{"compound": "LiNbO3-type ZnGeO3", "space_group": "R3c", "system": "Ta substituting for Ge, 1 in 8", "method": "r2SCAN", "ΔE_sub [eV]": -2.64}
{"compound": "Al2MgO4 spinel", "space_group": "Fd-3m", "system": "substitutional Te on the Mg site, on 1 of 8 sublattice sites", "method": "HSE06", "remark": "doubtful: two programs disagree under PBEsol", "ΔE_sub [eV]": 9.36}
{"compound": "LaMgRhSi2", "space_group": "I-4m2", "system": "substitutional Zn on the Si site, on 1 of 10 sublattice sites", "method": "HSE06", "ΔE_sub [eV]": 1.37}
{"compound": "face-centered cubic Pd", "system": "Ag on a lattice site, on 1 of 27 sublattice sites", "method": "PBEsol", "ΔE_sub [eV]": -0.01}
{"compound": "AsIr4La2P3", "space_group": "P-4m2", "system": "substitutional Si on the As site, on 1 of 4 sublattice sites", "method": "r2SCAN", "ΔE_sub [eV]": -0.65}
{"compound": "LaNi4Y2Zn2", "space_group": "C2/m", "system": "substitutional Sc on the Y site, on 1 of 8 sublattice sites", "method": "PBEsol", "ΔE_sub [eV]": 0.03}
{"compound": "Hf2InNb2", "space_group": "I4/mmm", "system": "substitutional Al on the In site, on 1 of 5 sublattice sites", "method": "HSE06", "ΔE_sub [eV]": -0.09}
{"compound": "Rh", "space_group": "Fm-3m", "system": "Sc substituting for Rh, 1 in 27", "method": "PET-MAD-S 1.6 (machine-learned potential)", "ΔE_sub [eV]": -2.53}
{"compound": "KRhTe2", "space_group": "R3m", "system": "substitutional Sn on the Rh site, on 1 of 7 sublattice sites", "method": "r2SCAN", "ΔE_sub [eV]": 0.83}
{"compound": "BNi6Si2", "space_group": "P31m", "system": "substitutional Ga on the Si site, on 1 of 6 sublattice sites", "method": "PET-OMat-S (machine-learned potential)", "ΔE_sub [eV]": 0.77}
{"compound": "P12Ru4Y", "space_group": "Im-3", "system": "substitutional Sb on the P site, on 1 of 24 sublattice sites", "method": "rVV10", "remark": "doubtful: it includes the strain energy of another functional's geometry", "ΔE_sub [eV]": 1.31}
{"compound": "La2RhSi3", "space_group": "P6/mmm", "system": "Al substituting for Si, 1 in 12", "method": "r2SCAN", "ΔE_sub [eV]": 0.78}
{"compound": "B1 NSc", "system": "substitutional Zr on the Sc site, on 1 of 16 sublattice sites", "method": "SevenNet-l3i5 (machine-learned potential)", "ΔE_sub [eV]": -0.01}
{"compound": "Ag5Cu4", "space_group": "C2/m", "system": "Mg substituting for Ag (site 2 of 3), 1 in 20", "method": "r2SCAN+rVV10", "remark": "doubtful: it includes the strain energy of another functional's geometry", "ΔE_sub [eV]": -0.46}
{"compound": "BaAu8Zn4", "space_group": "C2/m", "system": "Ag substituting for Au (14-fold site), 1 in 16", "method": "r2SCAN", "ΔE_sub [eV]": 0.14}
{"compound": "IrTa", "space_group": "Pmma", "system": "substitutional Mn on the Ir site (site 1 of 2), on 1 of 12 sublattice sites", "method": "r2SCAN-L", "remark": "doubtful: it includes the strain energy of another functional's geometry", "ΔE_sub [eV]": 1.60}